monoclinic ZrO2 in P21/c, Ga on Zr's site next to N on O's site, charge +1, spin 1/2, on the O site with 3 Zr at a mean 2.09 Å, about C1 symmetry, nucleus: Zr with 6 O at 2.03 to 2.30 Å and 1 N at 2.23 Å, 2.23 Å from the atom with the most spin by HSE (remark: this charge is never the stable one; the isotropic part lacks core polarization) → axial ⁹¹Zr hyperfine coupling b (A∥ = a + 2b) 0.50 MHz